First-principles data

ZnCd5S4Te2 (space group P1) by MACE-MPA-0 (machine-learned potential) => shear modulus (Hill average) 15.56 GPa, Young's modulus (Hill average) 41.88 GPa, highest zone-centre vibration of the computed cell 260.3 cm⁻¹, energy of mixing from Zn3S2Te and Cd3S2Te in the Imm2 structure 6.233 meV/atom, Poisson's ratio (Hill average) 0.346, longitudinal speed of sound in a polycrystal 3.640 km/s
intermetallic MgHfIrIn (space group F-43m) by DFT (LDA) => shear modulus (Hill average) 53.49 GPa, Young's modulus (Hill average) 144.3 GPa, elastic constant C11 182.5 GPa, elastic constant C12 146.8 GPa, elastic constant C44 106.9 GPa
BaSrHfPtO6 (space group Cm) by DFT-PBEsol => shear modulus (Hill average) 59.10 GPa, Young's modulus (Hill average) 159.7 GPa, highest zone-centre vibration of the computed cell 804.2 cm⁻¹, energy of mixing from Sr2HfPtO6 and Ba2HfPtO6 in the C2/m structure 10.95 meV/atom, Poisson's ratio (Hill average) 0.351, longitudinal speed of sound in a polycrystal 5.426 km/s
MgCd2Zn3O6 (space group P3m1) by DFT-PBEsol => shear modulus (Hill average) 28.84 GPa, Young's modulus (Hill average) 80.16 GPa, elastic constant C11 158.3 GPa, elastic constant C12 96.71 GPa, elastic constant C13 97.67 GPa, elastic constant C33 195.7 GPa